formula	system	method	remark	electronic contribution to the reaction energy [eV]	free energy of reaction, ΔG_r, at 200 °C and a partial pressure of 1 bar for each gas [eV]	free energy of reaction, ΔG_r, at 300 °C and a partial pressure of 1 bar for each gas [eV]	free energy of reaction, ΔG_r, at 400 °C and a partial pressure of 1 bar for each gas [eV]
the reaction MoH2(EtCp)2(g) + 4 H2(g) → Mo(s) + 7 C2H4(g)	-	rev-vdW-DF2	this method missed its lab check, putting depositions too far uphill	2.51	0.55	0.05	-0.43
reaction Ru(dmbd)(CO)3(g) + 4 chd(g) → Ru(s) + 2/3 dmbd(g) + 14/3 C6H6(g) + 1/3 CH3CCH(g) + 3 H2O(g)	chd: 1,3-cyclohexadiene, dmbd: 2,3-dimethylbutadiene	RPBE//rev-vdW-DF2	this method missed its lab check, putting depositions too far uphill	-2.58	-4.88	-5.32	-5.77
reaction Ir(C2H4)2Cp(g) + 25/4 O2(g) → Ir(s) + 2 C2H4(g) + 5 CO2(g) + 5/2 H2O(g)	-	rev-vdW-DF2	this method missed its lab check, putting depositions too far uphill	-26.48	-27.88	-28.19	-28.50
reaction Mo(C6H6)2(g) + 4 Si2Cl6(g) → MoSi2(s) + 2 C6H6(g) + 6 SiCl4(g)	-	r2SCAN+rVV10//rev-vdW-DF2	this method missed its lab check, putting depositions too far uphill	-3.59	-5.38	-5.72	-6.05
the reaction Rh(C2H4)2Cp(g) + 9/2 N2H4(g) → Rh(s) + 9 HCN(g) + 11 H2(g)	-	rev-vdW-DF2	this method missed its lab check, putting depositions too far uphill	9.96	-2.53	-4.52	-6.55
reaction Ni(CH2CHCH2)Cp(g) + 2 SiH3N(CH3)2(g) → NiSi2(s) + 2 CH3NCH2(g) + 4 C2H2(g) + 5 H2(g)	-	r2SCAN+rVV10//rev-vdW-DF2	this method missed its lab check, putting depositions too far uphill	10.57	4.34	3.24	2.13
the reaction W(C6H6)2(g) + 5 SiH2I2(g) → WSi2(s) + 3 SiI2(g) + 6 C2H2(g) + 3 H2(g) + 4 HI(g)	-	optB88-vdW//rev-vdW-DF2	this method missed its lab check, putting depositions too far uphill	16.92	8.80	7.29	5.77